Simulation summary

formula  case  functional  remark  Arrhenius activation energy E<sub>a</sub> with the adsorbed state as initial state, T = 250 °C [eV]  log10 of the prefactor of the reaction from the adsorbed state in s⁻¹ at 250 °C  log10 of the rate constant from the adsorbed state in s⁻¹ at 250 °C  decadic logarithm of the reverse reaction rate constant, k in s⁻¹, at 250 °C  log10 of the reactive sticking probability at 250 °C
non-crystalline SiO<sub>2</sub> with 4.1 surface OH groups per square nanometer  reaction O-H* + Hf(NMe2)4 → O-Hf(NMe2)3* + HNMe2 (Hf(NMe2)4 = tetrakis(dimethylamido)hafnium) at a full inhibitor layer of trimethoxy(phenyl)silane (bound by SiPh(OMe)3 + H* → SiC8H11O2* + CH4O; 2.1 per nm²), 1.45 nm² cell, gas at 10 Pa  transition-state theory on r2SCAN+rVV10  not checked against measurements; one patch of a glass that a learned potential made; the slab has a lower form; the top may be a constrained point on the way into the layer; with estimated vibrations  0.52  8.4  3.3  2.4  -8.5